Relaxed structures from a DFT study of In on Si's site at the Si core of the basal 90° Shockley partial in SiC (P63mc)

They can include metastable forms and reference structures, such as a clean host or a free molecule. Learned potentials proposed many of the starting structures, and made any amorphous part.

The defect in the dipole's cell (C448InSi447, charge +1), relaxed in r2SCAN:
896
Lattice="19.5304 -20.1947 -1.4829 17.7455 20.1947 1.5496 0 0 12.3107" pbc="T T T"
C 7.011 -2.976 -0.084
Si 5.332 -2.252 -0.102
C 19.096 -17.971 -0.027
Si 20.897 -17.347 -0.03
C 20.979 -15.453 -0.007
C 15.684 -15.425 -0.003
Si 17.46 -14.802 0
Si 22.773 -14.83 -0.002
C 17.497 -12.908 0.018
C 22.812 -12.924 0.023
Si 15.736 -12.271 0.02
Si 21.04 -12.288 0.022
Si 26.387 -12.321 0.045
C 10.428 -10.405 0.027
C 15.736 -10.393 0.036
C 21.051 -10.392 0.039
C 26.398 -10.403 0.05
Si 13.963 -9.773 0.036
Si 19.272 -9.761 0.041
Si 24.619 -9.755 0.047
C 8.648 -7.944 0.006
Si 10.421 -7.35 0.039
C 31.816 -5.336 0.027
Si 6.934 -4.848 -0.032
Si 28.196 -4.608 0.042
C 33.73 -2.816 0
C 28.207 -2.638 0.02
Si 31.958 -2.169 -0.008
C 13.942 -7.896 0.052
C 19.252 -7.863 0.059
C 24.617 -7.835 0.06
C 29.974 -7.837 0.051
Si 15.698 -7.256 0.06
Si 21.024 -7.233 0.062
Si 26.401 -7.191 0.062
C 10.413 -5.503 0.062
C 15.647 -5.373 0.083
C 20.973 -5.338 0.08
C 26.391 -5.266 0.073
Si 12.14 -4.815 0.084
Si 17.394 -4.727 0.086
Si 22.742 -4.698 0.085
C 12.085 -2.931 0.13
C 17.281 -2.834 0.107
C 22.633 -2.798 0.108
Si 15.483 -2.218 0.12
Si 20.799 -2.191 0.106
Si 26.302 -2.122 0.107
C 15.259 -0.333 0.147
C 20.592 -0.304 0.123
Si 18.774 0.324 0.119
Si 10.321 -2.405 0.156
C 26.096 -0.203 0.225
Si 13.429 0.279 0.195
Si 24.057 0.416 0.152
C 9.898 -0.572 0.452
C 8.31 -0.557 1.101
C 4.436 -2.873 1.449
Si 7.89 -2.389 1.442
C 2.928 -0.318 1.416
Si 4.757 0.293 1.367
C 4.935 2.183 1.432
Si 6.776 2.766 1.438
Si 18.244 -17.332 1.517
C 23.654 -15.473 1.533
C 18.326 -15.441 1.535
Si 14.833 -14.771 1.539
Si 20.108 -14.813 1.536
Si 7.766 -7.343 1.539
C 7.779 -5.489 1.522
C 31.028 -2.806 1.547
Si 2.712 -2.213 1.454
Si 34.668 -2.191 1.535
C 34.869 -0.294 1.501
Si 36.678 0.331 1.507
Si 31.45 0.363 1.511
C 31.576 2.266 1.525
Si 33.354 2.881 1.53
C 6.818 4.674 1.494
Si 10.43 10.427 1.543
C 15.8 12.306 1.531
C 21.099 12.286 1.535
Si 17.584 12.931 1.529
Si 22.87 12.893 1.536
Si 12.245 12.959 1.528
C 17.644 14.824 1.509
C 22.908 14.767 1.512
Si 14.1 15.477 1.507
Si 19.434 15.453 1.503
C 19.552 17.35 1.473
Si 17.808 17.994 1.476
C 14.856 -12.889 1.556
C 20.149 -12.913 1.557
C 25.486 -12.949 1.576
Si 13.092 -12.261 1.559
Si 18.382 -12.282 1.559
Si 23.711 -12.299 1.567
C 13.088 -10.398 1.572
C 18.388 -10.393 1.576
C 23.724 -10.392 1.582
Si 11.314 -9.797 1.569
Si 16.614 -9.762 1.579
Si 21.942 -9.757 1.582
Si 27.291 -9.757 1.592
C 11.303 -7.938 1.578
C 16.59 -7.873 1.596
C 21.93 -7.851 1.598
C 27.297 -7.828 1.598
Si 13.055 -7.293 1.593
Si 18.353 -7.243 1.6
Si 23.71 -7.214 1.601
Si 29.084 -7.188 1.591
C 13.021 -5.42 1.619
C 18.299 -5.354 1.62
C 23.673 -5.309 1.617
C 29.101 -5.256 1.584
Si 9.543 -4.913 1.602
Si 14.754 -4.75 1.626
Si 20.057 -4.715 1.623
Si 25.456 -4.654 1.618
Si 30.941 -4.692 1.57
C 19.941 -2.821 1.641
C 25.38 -2.737 1.638
Si 18.129 -2.202 1.646
Si 23.513 -2.167 1.643
Si 29.253 -2.108 1.566
C 29.745 -0.315 1.588
C 10.511 2.084 1.648
C 15.941 2.201 1.644
C 21.259 2.232 1.632
C 26.433 2.409 1.648
Si 12.304 2.767 1.645
Si 17.701 2.839 1.632
Si 22.988 2.89 1.642
Si 28.161 3.086 1.572
C 12.237 4.67 1.602
C 17.616 4.726 1.606
C 22.924 4.767 1.604
C 28.167 4.919 1.576
Si 8.625 5.283 1.56
Si 14.02 5.329 1.6
Si 19.378 5.368 1.601
Si 24.664 5.443 1.596
Si 29.947 5.472 1.557
C 8.635 7.215 1.554
C 13.992 7.236 1.577
C 19.34 7.259 1.58
C 24.644 7.309 1.577
C 29.954 7.335 1.568
Si 12.204 7.858 1.568
Si 17.557 7.88 1.576
Si 22.868 7.902 1.577
Si 28.179 7.935 1.571
C 12.207 9.771 1.55
C 17.551 9.77 1.556
C 22.856 9.771 1.562
Si 15.776 10.404 1.551
Si 21.087 10.401 1.556
Si 26.396 10.39 1.567
C 9.558 -3.084 1.666
C 14.654 -2.858 1.657
Si 12.869 -2.258 1.679
C 17.928 -0.317 1.658
C 23.286 -0.278 1.677
Si 16.109 0.309 1.675
Si 21.438 0.346 1.654
C 12.58 -0.377 1.76
Si 10.706 0.186 1.891
Si 26.681 0.586 1.925
Si 7.491 0.208 2.748
C 5.618 -0.359 2.878
Si 28.875 0.553 2.917
Si 20.899 -17.346 3.049
Si 6.934 -4.848 3.046
C 7.011 -2.976 2.994
Si 5.332 -2.252 2.976
C 32.285 -0.274 3.038
Si 2.07 0.321 2.964
C 7.684 2.105 2.968
C 2.236 2.212 2.987
Si 4.053 2.825 2.979
Si 5.928 5.329 3.034
C 14.976 14.835 3.049
C 20.288 14.809 3.047
Si 22.069 15.425 3.042
Si 16.779 15.463 3.044
C 16.893 17.361 3.02
C 19.101 -17.97 3.054
C 20.981 -15.452 3.071
C 15.687 -15.423 3.074
Si 17.461 -14.8 3.077
Si 22.774 -14.829 3.076
C 17.497 -12.907 3.095
C 22.813 -12.923 3.1
Si 15.736 -12.272 3.098
Si 21.04 -12.288 3.1
Si 26.387 -12.321 3.123
C 10.429 -10.403 3.106
C 15.736 -10.394 3.114
C 21.052 -10.392 3.117
C 26.398 -10.402 3.128
Si 13.964 -9.773 3.115
Si 19.272 -9.76 3.119
Si 24.619 -9.754 3.125
C 8.648 -7.944 3.084
C 13.942 -7.895 3.13
C 19.252 -7.863 3.136
C 24.616 -7.835 3.138
C 29.976 -7.837 3.131
Si 10.421 -7.35 3.116
Si 15.698 -7.256 3.138
Si 21.024 -7.233 3.14
Si 26.4 -7.189 3.139
C 10.413 -5.503 3.14
C 31.82 -5.334 3.115
Si 28.185 -4.597 3.122
C 33.747 -2.822 3.084
C 28.177 -2.629 3.101
Si 31.986 -2.163 3.074
Si 34.059 0.345 3.055
C 34.205 2.238 3.065
C 29.01 2.411 3.071
Si 9.544 2.69 3.138
Si 30.771 2.952 3.07
C 9.527 4.624 3.118
C 14.937 4.708 3.145
C 20.277 4.739 3.143
C 25.542 4.847 3.139
C 30.811 4.824 3.087
Si 11.32 5.293 3.131
Si 16.709 5.353 3.14
Si 22.028 5.39 3.14
Si 27.293 5.5 3.112
C 11.31 7.215 3.109
C 16.672 7.25 3.118
C 21.996 7.272 3.119
C 27.289 7.352 3.113
Si 9.53 7.858 3.094
Si 14.884 7.869 3.113
Si 20.218 7.888 3.116
Si 25.516 7.929 3.116
C 9.537 9.781 3.082
C 14.883 9.768 3.093
C 20.207 9.77 3.098
C 25.508 9.785 3.107
Si 13.106 10.409 3.087
Si 18.437 10.404 3.092
Si 23.735 10.395 3.099
C 13.128 12.32 3.071
C 18.457 12.299 3.071
C 23.738 12.266 3.08
Si 14.921 12.939 3.067
Si 20.233 12.921 3.069
C 15.647 -5.373 3.16
C 20.974 -5.338 3.157
C 26.386 -5.264 3.15
Si 12.14 -4.815 3.161
Si 17.394 -4.727 3.163
Si 22.743 -4.696 3.16
C 12.085 -2.931 3.208
C 17.282 -2.834 3.184
C 22.636 -2.796 3.177
Si 10.321 -2.405 3.234
Si 15.484 -2.218 3.197
Si 20.802 -2.189 3.179
Si 26.245 -2.089 3.197
C 15.259 -0.333 3.223
C 20.6 -0.303 3.189
Si 18.778 0.325 3.19
C 13.247 2.17 3.196
C 18.61 2.215 3.173
C 23.868 2.265 3.181
Si 15.02 2.817 3.179
Si 20.357 2.855 3.169
Si 25.563 2.991 3.18
Si 13.429 0.279 3.272
Si 24.065 0.376 3.255
C 25.853 -0.227 3.352
C 9.898 -0.572 3.529
C 8.31 -0.557 4.178
Si 4.757 0.293 4.446
C 4.436 -2.873 4.527
Si 7.89 -2.389 4.519
Si 2.712 -2.213 4.532
C 2.927 -0.318 4.495
C 29.636 -0.192 4.461
Si 31.429 0.382 4.543
C 4.935 2.183 4.51
Si 6.776 2.766 4.516
C 18.002 19.891 4.529
Si 18.243 -17.333 4.595
C 23.654 -15.473 4.611
C 18.325 -15.442 4.612
Si 14.831 -14.774 4.615
Si 20.108 -14.813 4.614
C 14.854 -12.892 4.633
C 20.149 -12.914 4.635
Si 13.091 -12.264 4.635
Si 18.382 -12.283 4.637
Si 23.711 -12.299 4.645
C 13.088 -10.4 4.649
Si 11.314 -9.796 4.647
Si 7.766 -7.343 4.617
C 7.779 -5.489 4.599
Si 30.929 -4.671 4.646
C 31.003 -2.766 4.62
Si 34.677 -2.19 4.616
Si 29.216 -2.056 4.6
C 34.895 -0.295 4.594
Si 36.69 0.332 4.594
C 31.587 2.275 4.599
Si 33.362 2.883 4.606
Si 28.164 3.038 4.622
C 6.818 4.674 4.572
C 28.173 4.883 4.632
Si 8.625 5.283 4.638
Si 29.947 5.461 4.629
C 8.635 7.215 4.632
C 29.951 7.329 4.644
Si 12.204 7.858 4.646
Si 28.179 7.938 4.649
C 12.208 9.771 4.628
C 17.551 9.77 4.634
C 22.854 9.773 4.64
Si 10.431 10.428 4.621
Si 15.776 10.404 4.629
Si 21.086 10.402 4.633
Si 26.396 10.391 4.645
C 15.8 12.306 4.61
C 21.099 12.287 4.613
Si 17.584 12.931 4.607
Si 22.87 12.893 4.614
Si 12.246 12.961 4.611
C 17.644 14.823 4.587
C 22.908 14.768 4.59
Si 14.106 15.475 4.588
Si 19.435 15.453 4.581
C 19.553 17.35 4.55
Si 17.81 17.994 4.554
C 25.486 -12.949 4.654
C 18.388 -10.394 4.654
C 23.724 -10.393 4.659
Si 16.614 -9.763 4.656
Si 21.942 -9.758 4.66
Si 27.291 -9.756 4.67
C 11.303 -7.937 4.656
C 16.59 -7.873 4.674
C 21.929 -7.852 4.676
C 27.297 -7.826 4.675
Si 13.055 -7.292 4.671
Si 18.353 -7.243 4.678
Si 23.707 -7.216 4.679
Si 29.083 -7.185 4.668
C 13.021 -5.42 4.696
C 18.298 -5.354 4.697
C 23.667 -5.313 4.695
C 29.097 -5.25 4.658
Si 9.543 -4.913 4.68
Si 14.754 -4.75 4.704
Si 20.056 -4.715 4.699
Si 25.448 -4.655 4.697
C 9.558 -3.084 4.744
C 14.655 -2.857 4.734
C 19.942 -2.82 4.716
C 25.355 -2.751 4.725
Si 18.13 -2.201 4.722
Si 23.492 -2.161 4.726
C 17.929 -0.316 4.732
Si 21.42 0.341 4.739
C 10.511 2.084 4.725
C 15.941 2.201 4.721
C 21.247 2.231 4.711
C 26.427 2.396 4.71
Si 12.304 2.768 4.722
Si 17.701 2.838 4.709
Si 22.979 2.885 4.711
C 12.237 4.67 4.68
C 17.616 4.726 4.683
C 22.918 4.766 4.682
Si 14.02 5.329 4.678
Si 19.377 5.368 4.678
Si 24.656 5.447 4.672
C 13.993 7.236 4.655
C 19.34 7.259 4.657
C 24.639 7.313 4.656
Si 17.557 7.88 4.654
Si 22.865 7.904 4.655
Si 12.87 -2.258 4.756
C 12.581 -0.377 4.838
C 23.22 -0.279 4.765
Si 16.11 0.31 4.751
Si 26.628 0.551 4.941
Si 10.706 0.186 4.969
Si 7.491 0.208 5.826
Si 28.833 0.557 5.919
C 5.618 -0.359 5.956
Si 2.072 0.321 6.046
C 7.684 2.105 6.046
C 19.095 -17.971 6.133
Si 20.896 -17.347 6.128
C 20.979 -15.453 6.149
Si 6.934 -4.848 6.123
C 7.011 -2.976 6.072
Si 5.332 -2.252 6.054
Si 31.972 -2.157 6.147
C 32.247 -0.269 6.09
Si 34.042 0.347 6.121
C 2.237 2.212 6.067
C 34.202 2.238 6.143
C 29.001 2.404 6.139
Si 4.053 2.825 6.058
Si 30.765 2.948 6.139
Si 5.928 5.329 6.112
C 18.457 12.3 6.149
Si 14.922 12.938 6.147
Si 20.233 12.921 6.147
C 14.979 14.834 6.13
C 20.289 14.809 6.125
Si 22.069 15.425 6.12
Si 16.781 15.462 6.123
C 16.899 17.359 6.101
C 15.683 -15.426 6.151
Si 17.459 -14.802 6.154
Si 22.773 -14.83 6.154
C 17.496 -12.908 6.172
C 22.812 -12.924 6.178
Si 15.735 -12.274 6.175
Si 21.039 -12.289 6.178
Si 26.387 -12.321 6.2
C 10.429 -10.406 6.182
C 15.735 -10.395 6.191
C 21.051 -10.393 6.195
C 26.398 -10.402 6.205
Si 13.964 -9.774 6.192
Si 19.272 -9.761 6.197
Si 24.618 -9.754 6.202
C 8.648 -7.944 6.162
C 13.943 -7.896 6.208
C 19.251 -7.864 6.214
C 24.615 -7.835 6.215
C 29.975 -7.836 6.206
Si 10.421 -7.35 6.194
Si 15.698 -7.256 6.215
Si 21.022 -7.234 6.217
Si 26.4 -7.189 6.216
C 10.413 -5.503 6.217
C 15.648 -5.372 6.238
C 20.97 -5.34 6.235
C 26.384 -5.265 6.226
C 31.815 -5.325 6.187
Si 12.14 -4.815 6.239
Si 17.395 -4.727 6.241
Si 22.738 -4.699 6.238
Si 28.181 -4.59 6.19
C 33.737 -2.817 6.158
C 28.167 -2.611 6.159
Si 9.544 2.691 6.216
Si 20.351 2.856 6.245
Si 25.557 2.987 6.234
C 9.527 4.623 6.195
C 14.937 4.708 6.223
C 20.274 4.74 6.222
C 25.539 4.844 6.209
C 30.808 4.82 6.162
Si 11.32 5.293 6.209
Si 16.709 5.353 6.218
Si 22.024 5.39 6.215
Si 27.296 5.482 6.175
C 11.31 7.215 6.187
C 16.672 7.25 6.196
C 21.994 7.273 6.197
C 27.291 7.339 6.183
Si 9.53 7.858 6.171
Si 14.885 7.869 6.191
Si 20.217 7.888 6.194
Si 25.517 7.925 6.191
C 9.537 9.781 6.16
C 14.883 9.768 6.171
C 20.206 9.77 6.175
C 25.51 9.782 6.184
Si 13.106 10.408 6.165
Si 18.437 10.405 6.17
Si 23.736 10.394 6.176
C 13.129 12.319 6.151
C 23.738 12.265 6.157
C 12.086 -2.931 6.286
C 17.284 -2.833 6.261
C 22.622 -2.801 6.259
Si 10.321 -2.405 6.311
Si 15.485 -2.218 6.274
Si 20.794 -2.188 6.259
Si 26.227 -2.086 6.265
C 15.262 -0.333 6.301
C 20.575 -0.304 6.271
Si 13.43 0.279 6.349
Si 18.768 0.324 6.271
Si 24.034 0.373 6.314
C 13.248 2.17 6.274
C 18.605 2.215 6.252
C 23.86 2.264 6.252
Si 15.02 2.817 6.256
C 25.819 -0.227 6.41
C 9.898 -0.572 6.607
C 8.31 -0.557 7.256
C 29.62 -0.206 7.454
Si 4.758 0.293 7.524
C 4.436 -2.874 7.605
Si 7.891 -2.389 7.597
Si 2.713 -2.213 7.611
C 2.929 -0.318 7.574
Si 31.404 0.381 7.599
C 4.935 2.183 7.588
Si 6.776 2.766 7.594
C 6.818 4.674 7.649
C 19.554 17.349 7.63
Si 17.811 17.994 7.634
C 18.005 19.891 7.616
Si 18.234 -17.335 7.674
C 23.653 -15.473 7.688
C 18.321 -15.443 7.69
Si 14.827 -14.776 7.693
Si 20.105 -14.814 7.692
C 14.853 -12.894 7.711
C 20.148 -12.915 7.712
C 25.486 -12.949 7.731
Si 13.09 -12.265 7.712
Si 18.381 -12.284 7.715
Si 23.71 -12.3 7.722
C 13.087 -10.401 7.727
C 18.387 -10.394 7.732
C 23.724 -10.393 7.737
Si 11.314 -9.798 7.724
Si 16.614 -9.763 7.733
Si 21.941 -9.759 7.737
Si 27.291 -9.757 7.747
C 11.303 -7.938 7.733
Si 7.766 -7.344 7.694
Si 13.055 -7.293 7.748
Si 29.082 -7.187 7.742
C 7.78 -5.49 7.677
C 29.093 -5.253 7.728
Si 30.925 -4.672 7.722
C 30.993 -2.768 7.694
Si 34.666 -2.189 7.693
Si 29.206 -2.065 7.656
C 34.866 -0.293 7.672
Si 36.677 0.332 7.672
C 31.577 2.271 7.672
Si 33.354 2.881 7.681
Si 28.157 3.038 7.686
C 28.172 4.881 7.703
Si 8.625 5.283 7.716
Si 24.656 5.446 7.743
Si 29.945 5.459 7.703
C 8.635 7.214 7.709
C 13.993 7.236 7.732
C 19.339 7.259 7.736
C 24.64 7.311 7.733
C 29.951 7.326 7.721
Si 12.204 7.858 7.724
Si 17.557 7.88 7.732
Si 22.865 7.903 7.732
Si 28.179 7.935 7.721
C 12.207 9.771 7.706
C 17.551 9.77 7.712
C 22.855 9.772 7.717
Si 10.431 10.428 7.698
Si 15.776 10.404 7.707
Si 21.087 10.402 7.711
Si 26.397 10.39 7.722
C 15.801 12.306 7.688
C 21.099 12.286 7.69
Si 17.585 12.931 7.685
Si 22.87 12.892 7.691
Si 12.244 12.965 7.685
C 17.645 14.823 7.666
C 22.908 14.767 7.668
Si 14.102 15.479 7.664
Si 19.435 15.453 7.659
C 16.59 -7.873 7.751
C 21.927 -7.853 7.753
C 27.296 -7.828 7.752
Si 18.353 -7.243 7.756
Si 23.705 -7.218 7.756
C 13.021 -5.42 7.774
C 18.298 -5.354 7.776
C 23.664 -5.315 7.772
Si 9.543 -4.913 7.757
Si 14.754 -4.75 7.782
Si 20.056 -4.715 7.779
Si 25.443 -4.662 7.771
C 9.558 -3.084 7.822
C 14.655 -2.857 7.812
C 19.941 -2.819 7.799
C 25.346 -2.758 7.797
Si 12.87 -2.258 7.834
Si 18.129 -2.201 7.802
Si 23.483 -2.166 7.8
C 17.927 -0.315 7.816
C 23.198 -0.283 7.833
Si 16.109 0.309 7.832
Si 21.402 0.342 7.812
C 10.511 2.084 7.803
C 15.94 2.201 7.801
C 21.244 2.232 7.788
C 26.416 2.404 7.77
Si 12.305 2.767 7.8
Si 17.7 2.838 7.788
Si 22.974 2.889 7.778
C 12.238 4.669 7.757
C 17.615 4.726 7.762
C 22.917 4.768 7.758
Si 14.02 5.329 7.756
Si 19.377 5.368 7.757
C 12.581 -0.377 7.916
Si 26.605 0.557 7.948
Si 10.706 0.186 8.046
Si 7.492 0.207 8.904
Si 28.794 0.542 8.901
C 5.619 -0.359 9.034
C 7.012 -2.976 9.149
Si 5.333 -2.252 9.132
Si 2.07 0.32 9.122
C 7.684 2.105 9.123
C 2.236 2.212 9.144
Si 4.052 2.824 9.135
C 19.093 -17.972 9.208
Si 20.895 -17.347 9.204
C 20.978 -15.453 9.226
C 15.677 -15.427 9.23
Si 17.456 -14.804 9.232
Si 22.772 -14.83 9.231
C 17.495 -12.909 9.25
C 8.648 -7.945 9.239
Si 6.935 -4.848 9.201
C 33.727 -2.813 9.234
C 28.147 -2.649 9.216
Si 31.956 -2.162 9.225
C 32.192 -0.267 9.174
Si 34.015 0.348 9.205
C 34.187 2.237 9.223
C 28.987 2.385 9.205
Si 30.751 2.944 9.211
C 30.802 4.816 9.238
Si 5.928 5.329 9.19
Si 27.296 5.49 9.245
Si 9.53 7.858 9.249
C 9.536 9.781 9.237
C 14.883 9.768 9.249
Si 13.105 10.41 9.242
Si 18.437 10.404 9.248
C 13.128 12.322 9.226
C 18.458 12.299 9.227
C 23.738 12.265 9.235
Si 14.921 12.94 9.224
Si 20.234 12.921 9.225
C 14.976 14.837 9.206
C 20.289 14.809 9.203
Si 22.07 15.425 9.198
Si 16.779 15.464 9.2
C 16.892 17.362 9.178
C 22.812 -12.924 9.256
Si 15.735 -12.272 9.252
Si 21.039 -12.289 9.255
Si 26.387 -12.321 9.277
C 10.428 -10.407 9.259
C 15.735 -10.394 9.268
C 21.051 -10.393 9.273
C 26.398 -10.403 9.283
Si 13.963 -9.774 9.269
Si 19.272 -9.761 9.274
Si 24.617 -9.756 9.28
C 13.942 -7.896 9.285
C 19.251 -7.863 9.292
C 24.613 -7.838 9.292
C 29.974 -7.836 9.283
Si 10.421 -7.35 9.272
Si 15.698 -7.256 9.293
Si 21.023 -7.233 9.295
Si 26.397 -7.194 9.294
C 10.413 -5.503 9.295
C 15.647 -5.373 9.316
C 20.972 -5.338 9.314
C 26.378 -5.273 9.303
C 31.813 -5.327 9.263
Si 12.14 -4.815 9.317
Si 17.394 -4.727 9.319
Si 22.741 -4.698 9.318
Si 28.173 -4.61 9.259
C 17.282 -2.834 9.341
C 22.63 -2.797 9.345
Si 20.797 -2.188 9.341
Si 26.227 -2.118 9.329
C 18.607 2.216 9.332
C 23.86 2.269 9.324
Si 9.544 2.69 9.294
Si 15.02 2.817 9.335
Si 20.354 2.856 9.324
Si 25.555 2.998 9.286
C 9.527 4.623 9.273
C 14.937 4.708 9.301
C 20.276 4.74 9.301
C 25.541 4.846 9.285
Si 11.32 5.292 9.287
Si 16.709 5.353 9.296
Si 22.027 5.391 9.293
C 11.31 7.215 9.264
C 16.672 7.251 9.274
C 21.995 7.273 9.275
C 27.29 7.343 9.257
Si 14.884 7.869 9.268
Si 20.218 7.888 9.272
Si 25.517 7.926 9.268
C 20.207 9.77 9.253
C 25.509 9.782 9.262
Si 23.736 10.394 9.254
C 12.086 -2.931 9.363
Si 10.321 -2.405 9.389
Si 15.484 -2.218 9.353
C 15.26 -0.333 9.38
C 20.585 -0.302 9.359
C 25.794 -0.242 9.425
Si 13.429 0.279 9.428
Si 18.77 0.325 9.354
Si 23.994 0.382 9.363
C 13.247 2.17 9.352
C 9.899 -0.572 9.684
C 8.31 -0.557 10.334
C 29.484 -0.292 10.411
Si 4.758 0.293 10.601
Si 18.235 -17.335 10.749
C 4.436 -2.874 10.682
Si 7.891 -2.389 10.675
Si 2.712 -2.213 10.687
Si 29.188 -2.12 10.709
C 2.928 -0.318 10.65
C 34.863 -0.295 10.741
Si 36.675 0.332 10.745
Si 31.348 0.394 10.688
C 4.935 2.183 10.665
Si 6.776 2.766 10.672
C 6.818 4.674 10.727
C 17.644 14.824 10.742
C 22.908 14.767 10.746
Si 14.098 15.48 10.74
Si 19.435 15.453 10.737
C 19.552 17.35 10.707
Si 17.808 17.994 10.711
C 18 19.89 10.69
C 23.653 -15.473 10.766
C 18.321 -15.443 10.767
Si 14.833 -14.767 10.773
Si 20.105 -14.814 10.769
C 14.857 -12.886 10.789
C 20.148 -12.915 10.79
C 25.486 -12.949 10.809
Si 13.091 -12.263 10.79
Si 18.381 -12.284 10.792
Si 23.71 -12.3 10.8
C 13.087 -10.399 10.804
C 18.387 -10.394 10.809
C 23.724 -10.393 10.815
Si 11.313 -9.798 10.802
Si 16.613 -9.763 10.811
Si 21.942 -9.758 10.815
Si 27.291 -9.758 10.825
C 11.303 -7.939 10.811
C 16.589 -7.873 10.829
C 21.929 -7.852 10.831
C 27.296 -7.829 10.83
Si 7.766 -7.344 10.772
Si 13.055 -7.293 10.826
Si 18.353 -7.243 10.833
Si 23.708 -7.217 10.834
Si 29.081 -7.189 10.82
C 7.78 -5.49 10.754
C 29.093 -5.254 10.806
Si 9.543 -4.913 10.835
Si 30.926 -4.68 10.8
C 30.99 -2.776 10.771
Si 34.664 -2.19 10.768
C 31.545 2.275 10.758
C 26.424 2.387 10.84
Si 33.34 2.879 10.763
Si 28.172 3.046 10.764
C 12.237 4.669 10.835
C 17.616 4.726 10.84
C 22.923 4.769 10.837
C 28.162 4.888 10.769
Si 8.625 5.283 10.793
Si 14.02 5.329 10.833
Si 19.377 5.369 10.835
Si 24.663 5.444 10.826
Si 29.944 5.459 10.782
C 8.635 7.214 10.787
C 13.992 7.236 10.81
C 19.34 7.259 10.814
C 24.643 7.309 10.811
C 29.95 7.326 10.798
Si 12.204 7.858 10.801
Si 17.557 7.88 10.81
Si 22.867 7.902 10.811
Si 28.178 7.934 10.799
C 12.207 9.771 10.783
C 17.551 9.77 10.79
C 22.856 9.771 10.795
Si 10.43 10.428 10.775
Si 15.776 10.405 10.784
Si 21.087 10.401 10.789
Si 26.397 10.39 10.8
C 15.801 12.307 10.765
C 21.099 12.286 10.768
Si 17.584 12.931 10.762
Si 22.871 12.892 10.769
Si 12.243 12.963 10.762
C 13.021 -5.42 10.851
C 18.298 -5.354 10.853
C 23.671 -5.312 10.852
Si 14.754 -4.75 10.859
Si 20.056 -4.715 10.857
Si 25.453 -4.661 10.855
C 9.558 -3.084 10.899
C 14.655 -2.858 10.89
C 19.941 -2.82 10.877
C 25.373 -2.745 10.888
Si 12.869 -2.259 10.912
Si 18.128 -2.202 10.88
Si 23.501 -2.166 10.887
C 17.927 -0.316 10.895
C 23.248 -0.274 10.929
Si 16.108 0.309 10.91
Si 21.419 0.345 10.901
Si 26.376 0.585 10.91
C 10.511 2.084 10.881
C 15.941 2.201 10.878
C 21.255 2.233 10.869
Si 12.304 2.768 10.878
Si 17.701 2.839 10.867
Si 22.983 2.895 10.859
C 12.58 -0.377 10.994
Si 10.706 0.186 11.124
Si 7.492 0.207 11.981
C 5.619 -0.359 12.111
C 32.189 -0.272 12.235
Si 2.07 0.32 12.197
In 28.769 0.477 12.241
C 7.684 2.105 12.201
C 2.236 2.212 12.22
Si 4.052 2.824 12.212
Si 34.014 0.346 12.27
C 34.188 2.236 12.295
C 28.965 2.572 12.325
Si 30.751 2.969 12.314
C 30.812 4.838 12.323
Si 5.928 5.329 12.267
Si 27.305 5.486 12.334
C 11.31 7.215 12.342
C 27.294 7.341 12.338
Si 9.53 7.858 12.326
Si 14.884 7.869 12.346
Si 20.218 7.888 12.349
Si 25.519 7.925 12.346
C 9.537 9.781 12.315
C 14.883 9.768 12.326
C 20.207 9.769 12.331
C 25.51 9.782 12.34
Si 13.106 10.408 12.319
Si 18.437 10.404 12.325
Si 23.736 10.394 12.332
C 13.128 12.319 12.302
C 18.457 12.299 12.305
C 23.739 12.264 12.313
Si 14.92 12.939 12.3
Si 20.234 12.921 12.303
C 14.975 14.837 12.282
C 20.289 14.809 12.28
Si 22.07 15.425 12.276
Si 16.778 15.464 12.277
C 16.89 17.362 12.254
C 13.247 2.17 12.429
C 18.611 2.216 12.408
C 23.878 2.279 12.407
Si 9.544 2.69 12.371
Si 15.02 2.817 12.412
Si 20.357 2.857 12.403
Si 25.58 2.989 12.419
C 9.527 4.623 12.35
C 14.937 4.708 12.378
C 20.278 4.74 12.378
C 25.553 4.837 12.364
Si 11.32 5.293 12.364
Si 16.709 5.353 12.374
Si 22.029 5.39 12.373
C 16.672 7.25 12.351
C 21.996 7.272 12.353
C 18.001 19.89 13.762
